{"formula": "LaScY2O6", "sg": "R3", "xc": "GGA-PBE", "formation energy [eV per atom]": -3.49}
{"formula": "trigonal COZr6", "sg": "No. 149", "xc": "r²SCAN", "density of states within about 0.2 eV of the Fermi level [states/eV per atom]": 0.539}
{"formula": "CSi7", "sg": "P3m1", "xc": "r²SCAN", "density of states within about 0.2 eV of the Fermi level [states/eV per atom]": 0.061}
{"formula": "orthorhombic GeRuSe4", "sg": "No. 65", "case": "under 2 GPa", "xc": "GGA-PBE", "density of states within about 0.2 eV of the Fermi level [states/eV per atom]": 0.790}
{"formula": "cubic mercury telluride", "sg": "No. 216", "case": "+1.6% uniaxial deformation along [110]", "xc": "GGA-PBE", "lowest optical phonon at the zone centre (negative if imaginary) [cm⁻¹]": 94.62}
{"formula": "GeSb2Te4", "case": "sheet", "xc": "GGA-PBE", "remark": "doubtful", "ionization potential [eV]": 5.14}
{"formula": "rhombohedral LaO6Y3", "sg": "No. 146", "case": "-1.5% equibiaxial strain in (0001)", "xc": "GGA-PBEsol", "volume [Å³ per atom]": 14.7}
{"formula": "trigonal ordered WS1.5Te0.5", "sg": "No. 156", "xc": "PET-OMat-S (machine-learned potential)", "remark": "doubtful: it includes the strain energy of another functional's geometry", "formation energy [eV per atom]": -0.55}